A surface Ir atom (bonded to H and 9 Ir, and to Al of the adsorbate; 1.2 Å below the adsorbate-free surface's top heavy atom; one of 2 alike) beside reacted AlH3(NMe3) (split into C3H11AlN (on Ir and O) and H (on Ir)) on (111) surface of iridium with 25% of its fcc hollows occupied by oxygen in a 2×2 superstructure (θ = 0.98 nm⁻²) was studied in PBEsol ΔSCF on r²SCAN+rVV10 geometries (remark: its lab check passed, but had no case like this; other products may be lower), where its binding energy of the Ir 4f7/2 photoemission line (zero at the Fermi level, calibrated using one measured line) equals 60.74 eV and its Ir 4f7/2 CLS relative to the substrate component equals -0.07 eV.